Simulation summary

Q: What does DFT-r2SCAN give for Mn$_5$Ge$_3$ (P6$_3$/mcm, No. 193)?
A: The rigidity modulus is 62 GPa and the modulus of elasticity in tension is 155 GPa.

Q: What does DFT-PBEsol give for Hf$_5$NiSn$_3$ (P6$_3$/mcm, No. 193)?
A: The rigidity modulus is 66 GPa and the modulus of elasticity in tension is 170 GPa.

Q: What does DFT-r2SCAN give for BaBi2O6 (P-31m)?
A: The rigidity modulus is 32 GPa and the modulus of elasticity in tension is 84 GPa.

Task: estimate the r²SCAN+rVV10 result for CuAlTeSe (Cc).
Answer: rigidity modulus 29 GPa and modulus of elasticity in tension 76 GPa